Simulation summary

At the MACE-MPA-0 (machine-learned potential) level, tetragonal Ir1 Ni3 Si8 (P4/mmm) shows an incompressibility of 169 GPa.

According to HSE06@PBE, monoclinic Ge1 O4 Si1 (P2₁) (+3% uniaxial strain along [100]) has a calculated minimum direct band gap of 6.081 eV.

At the MACE-MPA-0 (machine-learned potential) level, La2PdCoSi4 (Amm2) shows a mean atomic volume of 18.9 Å³ per atom.

At the PBE level, SiSn (P63mc) shows a mean atomic volume of 27.9 Å³ per atom.

According to PBEsol, cubic Ag2 F6 Si1 (Fm3̄m) has a polycrystalline shear modulus in the Voigt-Reuss-Hill approximation of 8.60 GPa, a Hill Young's modulus EH of 24.26 GPa, an elastic stiffness c11 of 55.31 GPa, an elastic stiffness c12 of 39.42 GPa and an elastic stiffness c44 of 9.08 GPa.

At the PBE level, orthorhombic Nb1 P2 Ta1 (Imm2) shows a mean atomic volume of 15.9 Å³ per atom.

According to MS2, a sheet of BGeTe has a valence band maximum below the vacuum level of 3.61 eV.

According to PBEsol, tetragonal Al1 N4 Sc2 Y1 (I4/mmm) (+3% uniaxial strain along [100]) has a calculated band gap of 0.24 eV.

At the PET-OMAD-S (machine-learned potential) level, orthorhombic Hf1 Si8 Ti3 (Pmm2) shows an incompressibility of 133 GPa.

According to PBE, rhombohedral Co1 Fe4 (R3̄m) has an a-axis length of 4.027 Å, a unit-cell edge length c of 12.34 Å, a calculated density of 8.115 g/cc and a mean NN distance of 2.454 Å.

According to PBE+D3, hexagonal Ag1 K5 Se3 (P6̄2m) has a mean atomic volume of 35.6 Å³ per atom.

At the MEAM (force field) level, monoclinic Fe5 Ni1 (C2/m) (remark: without LO-TO splitting) shows a top zone-centre optical mode of 274 cm⁻¹.